DFT results

Formula  Symmetry  Case  Method  Remark  Result
C substituting for Si at the metastable form of the coincidence interface of Si-terminated NiSi2(111) with O-terminated α-quartz SiO2(0001)  -  solute occupying an Si site 2.2 Å from the interface plane, one per 0.88 nm², surface cells matched 7:4, rotated by 19.1°, SiO₂ strained 2.4% and 2.4%  r2SCAN  not checked against measurements; an idealized interface, with no sites tried inside the SiO2; the partner has distorted; the clean interface may be only metastable  segregation energy from its most stable form, off the lattice sites beside an empty Si site, in bulk NiSi2 (negative if bound) -0.76 eV
polar Pca2₁ phase of HfO₂ with 6.25 cat.% Al and H on 3.12% of anion sites  -  zero external stress, random alloy modelled by one Hf₃₀Al₂O₆₂H₂ SQS  LDA  not checked against measurements  Hill average of the bulk modulus, K_H 220 GPa; Hill average of the shear modulus, μ_H 111 GPa
low quartz (O₂Si)  -  Zr substitutional on Si next to Li in an interstitial position, charge 0, spin 1/2, about C2 symmetry, nucleus: O with 2 Si at 1.60 to 1.62 Å, 3.86 Å from the atom with the most spin, mean of 2 alike  HSE06  -  ¹⁷O HFC principal value A_ii (lowest in magnitude) -1.72 MHz; ¹⁷O principal hyperfine coupling constant (middle by magnitude) -1.75 MHz; principal component of A(¹⁷O) with the largest absolute value -2.36 MHz; core-polarization contribution to the ¹⁷O isotropic hyperfine coupling constant 0.02 MHz
SiClCH₃(ads) → SiCH₃(ads) + Cl(ads) on HfSi(210) (Si termination, b < c < a setting)  -  -  rev-vdW-DF2  not checked against measurements  reaction energy for separately adsorbed reactants and products 0.12 eV
interstitial H near the interface of SiO2 on relaxed Si0.25Ge0.75(001)  -  distance to interface 2 = 5.7 Å, in a-SiO₂, CN(O) = 1 at q = +1, CN(Si) = 1 at q = -1  HSE06  one site in one model; shallow levels aren't counted; its depth differs with its charge  equilibrium charge state with E_F = E_VBM of Si₀.₂₅Ge₀.₇₅ 1 e; stable defect charge state at E_F = E_C of Si₀.₂₅Ge₀.₇₅ -1 e
Zn2SnO4 (P4122) with Ce on 6.25% of the Sn sites (7.7×10²⁰ cm⁻³)  -  periodic array of neutral dopants, at the undoped r2SCAN lattice, no spin-orbit coupling  r2SCAN  the same calculation in HSE06 missed its lab check  calculated dopant-induced band-gap change ΔE_g between host-derived band edges 0.099 eV
rearranged m-ZrO₂(001) slab with HCl adsorbed on the bare surface at an areal density of 8.4 nm⁻²  -  1.07 nm² surface cell  r2SCAN+rVV10  a rebuilt layer, which a real surface needn't reach; from a provisional projection  baseline mean ICOHP per surviving O–Zr back bond, prior to modification, surface O that goes on to bond 1 added H -5.83 eV; ICOHP_avg,after of retained O–Zr back bonds for surface O coordinated by 1 added H -4.14 eV
amorphous In-Ga-Zn oxide (In:Ga:Zn = 1:3:6)  -  11 O atoms (those within 4 Å of the defect) at an O vacancy (charge 0; the missing O was bonded to 4 Zn; nearest metals Zn at 1.6 Å, Zn at 1.8 Å, Zn at 1.9 Å, Zn at 2.6 Å and Ga at 3.5 Å)  r2SCAN  not checked against measurements; a learned potential made the glass  average defect-induced change in the initial-state O 1s binding energy of the same atoms 0.02 eV
C  Fd-3m, no. 227  Zn on a lattice site, charge -1, spin 1/2, about C3v symmetry, nucleus: C with 4 C at 1.49 to 1.56 Å, 1.49 Å from the atom with the most spin, mean of 3 alike  r2SCAN on HSE06 geometries  in a test radical the isotropic part was over 25% off the all-electron value  carbon-13 contact hyperfine coupling -15.2 MHz; anisotropic ¹³C HFC A_aniso (A∥ = A_iso + 2A_aniso) 1.56 MHz
MFM capacitor at V = 0 (film: Pca21 Hf₀.₅Zr₀.₅O₂ (001), both electrodes: RuO₂ (100) with O termination)  -  8 cation planes thick, ordered alloy, rutile RuO2 strained to fit the film, abrupt single-domain model, polarization counted from cubic fluorite, with 1 O removed for each outermost cation at its top interface, polarized toward the top interface  PBEsol on r2SCAN+rVV10 geometries  not checked against measurements; an electrode reconstructed  out-of-plane E-field in the film (negative if depolarizing) -5.7 MV/cm
amorphous 10:1:1 indium-gallium-zinc oxide  -  O atom (neighbours In at 2.12 Å (which has 6 O), In at 2.18 Å (6 O), In at 2.20 Å (6 O), In at 2.30 Å (6 O)), pristine, quenched model 7, 1 eV broadening, energies calibrated against the measured ZnO peak  r2SCAN with half a core hole  not checked against measurements; a learned potential made the glass  X-ray absorption cross-section σ at O K-edge peak 1 of 2 1.32 Mb; cross section at the 2nd of 2 maxima in the O K-edge NEXAFS 1.10 Mb
amorphous silicon oxycarbide with 9% C and no H (modelled as Si42C10O64)  -  reaction Si-O + H2S → Si-SH + H-O of one molecule with one Si-O bond, at one 1.68 Å bond picked for a low transition state, with the attacked Si bonded to 3 O and 1 C, and the leaving O to 2 Si at an angle of 125° to the bond  PBE0-D3(BJ) on r2SCAN+rVV10 geometries  barely checked against measurements; the glass is a bond-switching model; probably about 0.2 eV too low, to judge by coupled cluster on molecules  E(TS) − E(free molecule) − E(empty glass) 0.42 eV; activation barrier ΔE‡ referenced to the molecule's most stable precursor state at the bond 0.95 eV